1. alpha-silicon nitride, antimony replacing silicon, on the 6c site with 4 N neighbours at a mean 1.74 Å, in the growth that favours it most, with chemical potentials relative to the elements of 0 eV for Sb and -1.6 eV for Si: r²SCAN with HSE06 band edges (remark: not checked against measurements) defect formation energy at the valence band maximum (q = +1) 1.90 eV, defect formation energy at the valence band maximum (q = 0) 5.43 eV, defect formation energy at the valence band maximum (q = -1) 8.19 eV, defect formation energy at the valence band maximum (q = -2) 13.66 eV, formation energy with the Fermi level at midgap 4.97 eV
2. zinc-blende gallium antimonide (space group F-43m), magnesium replacing gallium, in the growth that favours it most, with chemical potentials relative to the elements of -0.82 eV for Mg and -0.42 eV for Ga: r²SCAN+rVV10 with HSE06 band edges + a hydrogenic model with r²SCAN's band mass (remark: an unsure finite-size correction; not checked against measurements) defect formation energy at the valence band maximum (q = 0) 0.84 eV
3. zinc-blende Ge0.5Si0.5, interstitial fluorine, in the growth that favours it most, with chemical potentials relative to the elements of -4.24 eV for F: r²SCAN with HSE06 band edges (remark: a lower state may be missing; not checked against measurements) defect formation energy at the valence band maximum (q = +1) 2.17 eV, defect formation energy at the valence band maximum (q = -1) 2.80 eV, formation energy with the Fermi level at midgap 2.25 eV
4. B-Ta2O5 (space group C2/c), Sb on Ta's site, in the growth that favours it most, with chemical potentials relative to the elements of -2.33 eV for Sb and -8.07 eV for Ta: r²SCAN with HSE06 band edges (remark: not checked against measurements) defect formation energy at the valence band maximum (q = +2) -0.61 eV, defect formation energy at the valence band maximum (q = 0) -0.02 eV, defect formation energy at the valence band maximum (q = -1) 4.18 eV, defect formation energy at the valence band maximum (q = -2) 7.59 eV, formation energy with the Fermi level at midgap -0.02 eV
5. 3R-MoS2 (space group R3m), W on Mo's site, in the growth that favours it most, with chemical potentials relative to the elements of 0 eV for W and -0.23 eV for Mo: r²SCAN+rVV10 with HSE06 band edges (remark: not checked against measurements) defect formation energy at the valence band maximum (q = 0) -0.02 eV, formation energy with the Fermi level at midgap -0.02 eV
6. indium gallium zinc oxide (space group R3m), interstitial arsenic, in the growth that favours it most, with chemical potentials relative to the elements of 0 eV for As: r²SCAN with HSE06 band edges (remark: a lower state may be missing; an unsure finite-size correction; not checked against measurements) defect formation energy at the valence band maximum (q = +3) -2.81 eV, formation energy with the Fermi level at midgap 1.73 eV
7. zinc telluride (space group F-43m), interstitial cobalt, in the growth that favours it most, with chemical potentials relative to the elements of 0 eV for Co: r²SCAN+rVV10 with HSE06 band edges (remark: a lower state may be missing; the defect may not keep this charge in a larger cell; not checked against measurements) defect formation energy at the valence band maximum (q = -3) 10.21 eV
8. HfZrO4 (space group Cmmm), B on O's site, on the 4j site with 2 Hf + 1 Zr neighbours at a mean 2.10 Å, in the growth that favours it most, with chemical potentials relative to the elements of -0.18 eV for B and -4.2 eV for O: r²SCAN with HSE06 band edges (remark: an unsure finite-size correction; the host itself is unstable; the chemical potentials are unsure; not checked against measurements) defect formation energy at the valence band maximum (q = +5) -12.85 eV, formation energy with the Fermi level at midgap 0.39 eV
9. A-lanthanum oxide, yttrium replacing lanthanum, in the growth that favours it most, with chemical potentials relative to the elements of -0.51 eV for Y and 0 eV for La: r²SCAN with HSE06 band edges (remark: not checked against measurements) defect formation energy at the valence band maximum (q = +2) -1.25 eV, defect formation energy at the valence band maximum (q = 0) 0.38 eV, formation energy with the Fermi level at midgap 0.38 eV
10. zinc-blende boron nitride, hafnium replacing boron, in the growth that favours it most, with chemical potentials relative to the elements of -2.24 eV for Hf and -1.04 eV for B: r²SCAN with HSE06 band edges (remark: not converged with the cell's size; not checked against measurements) defect formation energy at the valence band maximum (q = +1) 6.44 eV, formation energy with the Fermi level at midgap 9.34 eV
11. monoclinic HfO2 (space group P21/c), As on O's site, on the 4e site with 3 Hf + 1 O neighbours at a mean 2.19 Å, in the growth that favours it most, with chemical potentials relative to the elements of -0.22 eV for As and -4.67 eV for O: r²SCAN with HSE06 band edges (remark: an unsure finite-size correction; not checked against measurements) defect formation energy at the valence band maximum (q = +5) -7.42 eV, defect formation energy at the valence band maximum (q = +4) -5.41 eV
12. bixbyite indium oxide (space group Ia-3), rhenium replacing indium, on the 24d site with 6 O neighbours at a mean 2.19 Å, in the growth that favours it most, with chemical potentials relative to the elements of 0 eV for Re and -0.93 eV for In: r²SCAN with HSE06 band edges (remark: a lower state may be missing; not checked against measurements) defect formation energy at the valence band maximum (q = +3) -6.10 eV, defect formation energy at the valence band maximum (q = +2) -4.59 eV, formation energy with the Fermi level at midgap -2.19 eV